When OsSb4 (C2221) is calculated with r²SCAN, the electron band mass is 0.56 m_e.
When BaCuAs2 (Cmcm) (-1.5% biaxial strain in the (001) plane) is calculated with r²SCAN, the longest Cu bond length in the first coordination shell is 2.555 angstrom and the strain along the (001) plane normal is 1.101 %.
We ran CHGNet 0.3.0 (machine-learned potential) on KSmSe2 (R-3m) (at 0.5 GPa) (remark: without LO-TO splitting) and found that its highest optical phonon frequency at Γ is 134 cm⁻¹.
When Au (gold) (+1.5% [001] uniaxial strain) is calculated with PET-MAD-S 1.6 (machine-learned potential), the E_strained − E_unstrained is 0.716 meV atom⁻¹ and the axial stress under uniaxial loading (tensile positive) is 0.851 GPa.
When ZnSe (zinc selenide) is calculated with PBEsol, the calculated bandgap is 1.2 eV. In the lab, it shows a band gap of 2.7 eV (p-type).
We ran LDA on rock-salt lead selenide (Fm-3m) (-3.6% [111] uniaxial strain, lateral dimensions fixed) and found that its E_strained − E_unstrained is 9.806 meV atom⁻¹ and its axial stress under uniaxial loading (tensile positive) is -3.104 GPa.
When BeHg3TeS3 (R3m) is calculated with PBEsol, the vL (polycrystal) is 3.406 km/s, the shear sound speed (polycrystalline) is 1.672 km/s and the ΘD (elastic) is 193.7 K.
When BaNiF6 (barium hexafluoronickelate(IV)) (R-3) is calculated with r²SCAN, the average volume per atom is 14 Å³/atom.